Calculated properties

crystal  space group  method  ΘD (elastic) [K]
Al1 As1 Ga2 Sb2  Imm2  PET-MAD-S 1.6+D3(BJ) (machine-learned potential)  285.8
Cd2 S1 Se1  P-4m2  PET-MAD-S 1.6 (machine-learned potential)  190.7
Nb1 O8 Ta1 W2  Cmm2  PBEsol  531.3
InAlAsSb  Pm  PBE  250.2
As1 S2 Se1 Tl3  Cm  PET-MAD-S 1.6 (machine-learned potential)  109.5
Ag3 Co3 Cu3 In1 Pd2  P3m1  MACE-MPA-0 (machine-learned potential)  251.3
Br1 Cl3 O4 Y4  I4mm  SevenNet-0 (machine-learned potential)  275.4
ZrPtSiGe  Pmm2  MACE-MPA-0 (machine-learned potential)  309.4
Al1 Ga1 O6 Sc2  R3  MACE-MPA-0 (machine-learned potential)  670.4
Fe1 Ta3  Fm-3m  r2SCAN  279.4
As1 Ga3 P1 Sb1  Imm2  PET-OMat-S+D3(BJ) (machine-learned potential)  306.4
Ge3 Si1  P-4m2  PBE  390.8
Cd1 Mg2 O4 Zn1  Amm2  PBE  367.8
Cd2 Cs1 F6 Rb1  Fm-3m  PET-MAD-S 1.6 (machine-learned potential)  290.0
Al1 In2 Y1  P4/mmm  PET-MAD-S 1.6 (machine-learned potential)  286.5
Bi1 Li2 Nb1 O6  R3  MACE-MPA-0 (machine-learned potential)  332.2